r2SCAN-D4//ωB97X-D3(BJ) run on gas-phase ligand exchange between MoO2F2 and SiH2Cl2 to form MoH(O)2F and SiHCl2F (remark: not checked against measurements) finished: activation enthalpy at 298 K (from separated reactants, singlet path) = 62.3 kJ/mol
r2SCAN-D4//PBE0-D3(BJ) run on gas-phase reaction SiHMe3 + H2O → SiMe3(OH) + H2 (remark: not checked against measurements; the barrier from the reactants' complex may be much higher) finished: activation enthalpy at 298 K (one step, from separated reactants) = 139.9 kJ/mol
ωB97M(2)//PBE0-D3(BJ) run on gas-phase reaction TiH(NMe2)3 → Ti(NMe2)2 + HNMe2 (remark: not checked against measurements; the saddle lies below the separated products; the program warned about an electronic state; the products need a change of spin) finished: activation enthalpy at 298 K (one step) = 209.0 kJ/mol
PW6B95-D3(BJ)//ωB97X-D3(BJ) run on gas-phase reaction MoO2Br2 + Si(OH)(NH2)3 → MoO(OSi(NH2)3)(OH)Br2, second reactant: a molecular model of a silanol on nitride; surface modeled: silicon nitride (remark: not checked against measurements; another of the model's groups binds in the highest saddle, which may lie too low; part of the path wasn't followed, so the barrier may be higher) finished: activation enthalpy at 298 K (from separated reactants, singlet path) = 9.9 kJ/mol
PBE0-D3(BJ)//ωB97X-D3(BJ) run on the gas-phase protolysis Zn(C2H5)2 + HCl → Zn(C2H5)Cl + C2H6 (remark: the same calculation in ωB97M-V missed its lab check on activation energies) finished: activation enthalpy at 298 K (from separated reactants, singlet path) = 7.6 kJ/mol
rev-vdW-DF2//PBE0-D3(BJ) run on the gas-phase reaction Al(CH3CH(CH2)CH3)2Br → Al(CH3CH(CH2)CH3)(CH3)Br + CH3CHCH2 (remark: the same calculation in ωB97M-V missed its lab check on main-group barriers) finished: activation enthalpy at 298 K (one step) = 129.7 kJ/mol
PW6B95-D3(BJ)//ωB97X-D3(BJ) run on protonolysis reaction HfF4(g) + HCl(g) → HfClF3(g) + HF(g) (remark: the same calculation in ωB97M-V missed its lab check on activation energies; the saddle lies below the separated products) finished: activation enthalpy at 298 K (from separated reactants, singlet path) = 12.1 kJ/mol
rev-vdW-DF2//PBE0-D3(BJ) run on gas-phase reaction AlH(CH3)2 → Al(CH2)(CH3) + H2 (remark: the same calculation in ωB97M-V missed its lab check on main-group barriers) finished: activation enthalpy at 298 K (one step) = 257.0 kJ/mol
CCSD(T)//PBE0-D3(BJ) run on the gas-phase reaction HfCp2Me2 + NH3 → HfCp2Me(NH2) + CH4 (remark: not checked against measurements; the barrier from the reactants' complex may be much higher) finished: activation enthalpy at 298 K (one step, from separated reactants) = 76.9 kJ/mol
ωB97M-V//ωB97X-D3(BJ) run on gas-phase reaction WCl5 + Si(OOH)(OSiH3)3 → W(OOSi(OSiH3)3)Cl4 + HCl, second reactant: a molecular model of a hydroperoxide; surface modeled: silica (remark: not checked against measurements; strong spin-orbit coupling is left out) finished: activation enthalpy at 298 K (from separated reactants, doublet path) = 3.7 kJ/mol
r2SCAN-D4//ωB97X-D3(BJ) run on the gas-phase insertion Ta(CH3)3Cl2 + SiH2 → Ta(SiH2CH3)(CH3)2Cl2 (remark: the same calculation in ωB97M-V missed its lab check on activation energies; a lower saddle may exist) finished: activation enthalpy at 298 K (from separated reactants, singlet path) = 8.2 kJ/mol
PBE0-D3(BJ) run on gas-phase reaction BH2F → BF + H2 (remark: the same calculation in ωB97M-V missed its lab check on main-group barriers) finished: activation enthalpy at 298 K (one step) = 386.9 kJ/mol, activation entropy at 298 K and 1 bar (one step) = 7 J/(mol K)
PW6B95-D3(BJ)//ωB97X-D3(BJ) run on addition reaction Ta((CH3)3CN)(N(CH3)2)3(g) + NH3(g) → Ta((CH3)3CNH)(N(CH3)2)3(NH2)(g) (remark: not checked against measurements) finished: activation enthalpy at 298 K (from separated reactants, singlet path) = 59.7 kJ/mol
r2SCAN-D4//PBE0-D3(BJ) run on gas-phase reaction SnH3(NEtMe) → SnH2 + HNEtMe (remark: not checked against measurements) finished: activation enthalpy at 298 K (one step) = 160.7 kJ/mol
ωB97M-V//ωB97X-D3(BJ) run on gas-phase abstraction from CrO2Cl2 by atomic hydrogen to form CrO2Cl and HCl (remark: this method missed its lab check on activation energies) finished: activation enthalpy at 298 K (from separated reactants, doublet path) = 21.4 kJ/mol
r2SCAN-D4//PBE0-D3(BJ) run on gas-phase reaction MoCpMe(CO)3 + NH3 → MoCp(NH2)(CO)3 + CH4 (remark: not checked against measurements; the barrier from the reactants' complex may be much higher) finished: activation enthalpy at 298 K (one step, from separated reactants) = 207.6 kJ/mol